We ran PBE0-D3(BJ)//ωB97X-D3(BJ) on gaseous As(tBu)Cl2 (name: (tert-butyl)dichloroarsine) and found that its vertical ionization energy is 9.13 eV.
When an O vacancy near the interface of amorphous HfO$_{2}$ on monolayer WSe$_{2}$ (5.0 Å deep in the a-HfO$_{2}$ layer measured from interface 2, bonded to 3 Hf) is calculated with HSE06+D3(BJ) (remark: one site in one model; a metastable level; this method missed its lab check), the CTL (+1/0) referenced to the VBM of single-layer WSe$_{2}$ is 1.73 eV, the transition level below conduction band of monolayer WSe2 (+1/0) is 0.02 eV, the Fermi level above the amorphous HfO$_{2}$ VBM at which charge states +1 and 0 have equal formation energy is 4.04 eV and the trap depth below the conduction band of amorphous HfO$_{2}$, +1/0 transition is 1.52 eV.
We ran RPBE//rev-vdW-DF2 on the elementary step AlH(CH$_{3}$)$_{2}$Cl* + * → AlH(CH$_{3}$)$_{2}$* + Cl* on Al$_{3}$Ta(110) with Al termination and found that its transition-state energy relative to the adsorbed reactant is 0.75 eV.
When gaseous CH3CCl3⁺ (doublet, in loosely held pieces, cation of: 1,1,1-trichloroethane) is calculated with ωB97X-D3(BJ), the minimum Hirshfeld charge on a single Cl atom is 0.07 e, the highest Hirshfeld charge on any Cl atom is 0.27 e, the minimum Hirshfeld spin population on any Cl atom is 0.00 and the max. Hirshfeld spin on any one Cl atom is 1.
We ran r²SCAN+rVV10 on polar orthorhombic (Pca21) Hf0.5Zr0.5O2 with Ge on 6.25% of the cation sites ((001) film at 0% biaxial strain, one quasi-random Hf15Zr15Ge2O64 cell, lowest unconstrained path found for polarization reversal in 32 formula units) (remark: not checked against measurements) and found that its ferroelectric switching barrier is 19.5 meV per formula unit.
When the reaction O-H* + RuO4 → O-RuO3(OH)* at a full inhibitor layer of 1,2,4-triazole (bound by triazole + OH* → C2H2N3* + H2O; 3.4 per nm²), less one molecule per cell, on amorphous SiO$_{2}$ with 4.1 OH per 100 Å² of surface (1.45 nm² supercell) is calculated with optB88-vdW//r²SCAN+rVV10 (remark: not checked against measurements; one patch of a glass that a learned potential made; the slab has a lower form), the E$_{TS}$ − E(separated reactants) is 0.74 eV, the ΔE‡ (from the adsorbed state) is 1.32 eV, the transition-state energy difference between the inhibited and uninhibited surfaces (inhibited − uninhibited, each at its best site) is 0.21 eV and the reaction energy to the adsorbed products, relative to the separated reactants is 0.64 eV.
We ran HSE06 ΔSCF on r²SCAN geometries on Cl on O's site next to F on O's site in alpha-Al2O3 (R-3c) (charge 0, atom: Al with 2 O at 1.80 to 1.86 Å, 1 F at 1.88 Å and 1 Cl at 2.23 Å, 1.3 Å from the defect) (remark: such values missed their lab check, which had only other elements) and found that its Al 2p BE shift vs. pristine crystal is -0.89 eV.
When the gas-phase protolysis Ni(acac)2 + N2H4 → Ni(NH2NH)(acac) + Hacac (Hacac: acetylacetone (enol), acac: acetylacetonate) is calculated with PW6B95-D3(BJ)//ωB97X-D3(BJ) (ωB97X-V for some structures) (remark: the same calculation in ωB97M-V missed its lab check on transition metals' reaction enthalpies; a ground state's spin is unsure), the reaction enthalpy ΔH$_{r}$ (298 K) is 70.2 kJ/mol.
We ran TASK on r²SCAN+rVV10 geometries on a wurtzite Al$_{0.67}$Sc$_{0.33}$N(0001) film sandwiched between two Al(111) electrodes under short-circuit boundary conditions (MFM stack with abrupt interfaces, single-domain FE of 6 cation layers, lower-fraction cation in ordered zigzag chains, FCC aluminum strained to the FE lattice) (remark: the same calculation in HSE06 missed its lab check; the film is so thin that its interfaces distort its middle; an electrode reconstructed) and found that its E$_{C}$ − E$_{F}$ at the interface that the polarisation points away from is 1.24 eV, its n-type SBH (polarization into the interface) is 1.48 eV, its p-type Schottky barrier with polarisation pointing away from the interface is 2.67 eV and its E$_{F}$ − E$_{V}$ at the interface that the polarisation points towards is 2.43 eV.
We ran PBEsol ΔSCF on r²SCAN+rVV10 geometries on a C atom (bonded to 3 H and C; one of 12 alike) of gaseous tris(N,N'-diisopropylformamidinato)indium (In(iPr-fmd)3) (free molecule) (remark: its lab check passed, but lacked some of these elements) and found that its C 1s core-electron binding energy (CEBE) relative to vacuum after calibration to a single measured line is 289.83 eV and its C 1s CLS relative to C coordinated to 4 H in an isolated CH$_{4}$ molecule is -1.01 eV.
When gaseous MoCl2Br⁻ (anion of: bromodichloromolybdenum) is calculated with ωB97M-V//ωB97X-D3(BJ), the multiplicity of the most stable spin state is 5.
We ran transition-state theory on r²SCAN+rVV10 on the reaction [C4H9S]* + Ru(PhEt)(Et-chd) → [C4H9S]Ru(PhEt)* + Et-chd (Ru(PhEt)(Et-chd) = (1-ethyl-1,4-cyclohexadiene)(ethylbenzene)ruthenium) at a full inhibitor layer of butanethiol (bound by BuSH → C4H9S* + ½ H2; 5.6 per nm²) on bare TiN(100) slab (lateral cell area 1.78 nm², under 10 Pa of gas) (remark: not checked against measurements; from a constrained structure, not a true saddle; its electronic state is in doubt; the final products' energy is unknown; the reference layer relaxed to a lower form; with estimated vibrations) and found that its common logarithm of the net per-site reaction rate in s⁻¹ at 150 °C, competition from other reactions ignored is -72.6, its common logarithm of the net per-site reaction rate in s⁻¹ at 250 °C, competition from other reactions ignored is -59.0 and its common logarithm of the net per-site reaction rate in s⁻¹ at 350 °C, competition from other reactions ignored is -49.7.
When carbon displaced off-center from the aluminum lattice site in cubic intermetallic RuAl (Pm$\bar{3}$m) is calculated with DFT-r2SCAN (remark: not checked against measurements), the formation energy relative to the most stable C site in the extreme Ru-rich limit, where a native defect has zero formation energy is 1.16 eV, the formation energy relative to the most stable C site in the extreme Al-rich limit, where a native defect has zero formation energy is 2.11 eV and the formation energy above that of the most favorable C site, for chemical potentials at the middle of their allowed range is 1.63 eV.
We ran transition-state theory on optB88-vdW//r²SCAN+rVV10 on the reaction [I]* + HfCl4 → Cl* + [I]HfCl3 at a full inhibitor layer of iodoethane (bound by EtI → C2H5* + I*; 1.7 per nm²) on amorphous HfO$_{2}$ with 6.7 OH per 100 Å² of surface (lateral cell area 1.19 nm², under 10 Pa of gas) (remark: not checked against measurements; no saddle was found; one patch of a glass that a learned potential made; the adsorbed product is only the whole precursor, with a bridging ligand; the products lie above the transition state; with estimated vibrations) and found that its common logarithm of the net per-site reaction rate in s⁻¹ at 150 °C, competition from other reactions ignored is -15.4, its common logarithm of the net per-site reaction rate in s⁻¹ at 250 °C, competition from other reactions ignored is -8.8 and its common logarithm of the net per-site reaction rate in s⁻¹ at 350 °C, competition from other reactions ignored is -5.3.
When the reaction RuCp2 → Ru(C5H5)* + C5H5* (RuCp2 = bis(cyclopentadienyl)ruthenium) on bare Pt(111) surface (1.07 nm² supercell) is calculated with rev-vdW-DF2//r²SCAN+rVV10 (remark: r2SCAN+rVV10 missed its lab check on barriers; a higher saddle may lie on the way; crowded by its periodic images; its electronic state is in doubt; the adsorbed molecule has a nearly broken bond), the ΔE‡ (from the adsorbed state) is 0.24 eV.
When the first transition state in the aqueous cleavage of the B-O bond of B(OH)2-OSi(OH)3 (a cluster model of borosilicate glass) by H3PO4 (3 further explicit waters, etchant at 1 mol/L, associative path; at this point: B-O forms) is calculated with ωB97M-V/SMD//B3LYP-D4, the B(central)–O(leaving) Wiberg index is 0.89, the q$_{IAO}$(central B) is 0.91 e, the IAO charge on the leaving O is -0.87 e and the Wiberg bond index (WBI) for the incipient B–O bond is 0.30.